DFT results

Ga2AsBi (I-42d), at 4.5 GPa by SOGGA11-X -> calculated band gap Eg 1.71 eV
CaMg5AlGa (C2/c) by r²SCAN+D3(BJ)-ATM -> formation enthalpy -0.12 eV atom⁻¹
Ta2Se3 (P2_1/m) by hybrid DFT (HSE06) -> calculated band gap Eg 0.00 eV
sodium zinc fluoride (R3c) by DFT (PBEsol) -> calculated band gap Eg 3.69 eV
Ca3ScAu4 (P4/mmm), -1.5% biaxial strain in the (001) plane by r²SCAN-L -> density of states within about 0.2 eV of the Fermi energy 0.725 states/eV per atom
platinum (R-3m) by DFT (PBEsol) -> density of states within about 0.2 eV of the Fermi energy 1.822 states/eV per atom, mean Fermi velocity ⟨vF⟩ 3.548 10⁵ m/s
TiZr2SSe5 (P3m1) by r²SCAN+rVV10 (remark: doubtful: the gap is so narrow that the bands may be inverted) -> electron band mass 0.70 m₀
AgCuSe6 (C2/m), under biaxial strain of +2% in the (100) plane, other dimensions fixed by vdW-DF2 -> density of states within about 0.2 eV of the Fermi energy 0.354 states/eV per atom
Ge3AsO4F3 (R3), at 8 GPa by DFT (r2SCAN) -> volume per atom 13.2 Å³ per atom
Al2NP (R3m), 8 GPa by DFT (r2SCAN) -> a 3.382 angstrom, unit cell dimension c 17.11 angstrom, ρ 2.908 g/cc, average nearest-neighbour interatomic distance 1.992 angstrom
Ti4VIn3 (I4/mmm), +3% uniaxial strain along [100], other dimensions held by hybrid DFT (HSE06) -> calculated band gap Eg 0.00 eV
K2PdHg2Cl8 (C2/m), +1.5% equibiaxial strain in (100) by hybrid DFT (HSE06) -> a 11.28 angstrom, lattice constant b 7.016 angstrom, unit cell dimension c 10.28 angstrom, ρ 3.689 g/cc, average nearest-neighbour interatomic distance 2.465 angstrom, min. K–1NN distance 3.307 angstrom
Fe8Al3 (R-3m), in the ferromagnetic phase by OFR2 -> density of states within about 0.4 eV of the Fermi energy 0.714 states/eV per atom, spin polarisation near the Fermi level -29.35 %, largest atomic spin magnetic moment 2.384 Bohr magnetons
yttrium bismuthide (Pm-3m) by PET-OMat-S (machine-learned potential) -> volume per atom 29.5 Å³ per atom
RbTiBr3 (P6_3/mmc) by PET-OMat-S (machine-learned potential) -> stiffness matrix element C44 2.59 GPa, Poisson's ratio (Voigt–Reuss–Hill average) 0.337, longitudinal wave speed cL in a polycrystal 2.329 km s⁻¹, vt (polycrystal) 1.155 km s⁻¹, Debye characteristic temperature from elastic data 122.2 K
TiIrRhIn (I-4m2) by hybrid DFT (HSE06) -> density of states within about 0.2 eV of the Fermi energy 0.229 states/eV per atom, mean Fermi velocity ⟨vF⟩ 7.940 10⁵ m/s